Simulation summary

ZnInPS (R3m, No. 160)
functional: GGA-PBEsol
G_VRH: 31.36 GPa
Young's modulus (Voigt–Reuss–Hill average): 81.73 GPa
C11: 117.5 GPa
C12: 47.13 GPa
C13: 41.07 GPa

Ba2SrCaTe4 (P2/m, No. 10)
functional: PET-OMat-S (machine-learned potential)
G_VRH: 18.15 GPa
Young's modulus (Voigt–Reuss–Hill average): 45.42 GPa
VRH Poisson's ratio: 0.251
polycrystalline longitudinal sound velocity: 3.387 km/s
v_t (polycrystal): 1.953 km/s
elastic Debye temperature θ_D: 189.1 K